According to r2SCAN+rVV10, sulvanite-type Cu3TaSe4 (P-43m) has a bulk modulus of 41 GPa. According to r2SCAN+U, SrLuCuFeO5 (P4mm, #99) has a bulk modulus of 132 GPa. According to r2SCAN, L21 Fe2VSi has a bulk modulus of 208 GPa. At the r2SCAN level, Zr3W2N3 (P4/nmm, #129) shows a bulk modulus of 275 GPa. According to r2SCAN, Li4IrO4 (P2/c, #13) has a bulk modulus of 82 GPa. According to r2SCAN, Be3SiO4 (C222, #21) has a bulk modulus of 165 GPa. At the r2SCAN+U level, Li8Mn3Ti4O15 (Cm, #8) shows a bulk modulus of 110 GPa. At the r2SCAN+rVV10 level, Al2(CN2)3 (R-3c, #167) shows a bulk modulus of 115 GPa. According to r2SCAN, Zr6MnTe2 (P-62m, #189) has a bulk modulus of 109 GPa. At the PBEsol level, NaMgTiTaO6 (P21, #4) shows a bulk modulus of 162 GPa. At the r2SCAN+rVV10 level, Cu3In2Ga3P2S6 (I-42m, #121) shows a bulk modulus of 82 GPa. At the r2SCAN+rVV10 level, Na2TeI6 (P-31m) shows a bulk modulus of 18 GPa. According to r2SCAN, SrI2 (Pbca, #61) has a bulk modulus of 19 GPa. At the r2SCAN level, YFe3Si2 (P6/mmm, #191) shows a bulk modulus of 138 GPa. According to r2SCAN, Hf3Fe3Ga2Ge (P-62m, #189) has a bulk modulus of 134 GPa. According to r2SCAN, Zr6MnRu3Al2O2 (R-3m, #166) has a bulk modulus of 171 GPa.